First-principles data

HfSnO4 [No. 65], +2% uniaxial strain along [100] by PBE -> calculated band gap Eg 2.0 eV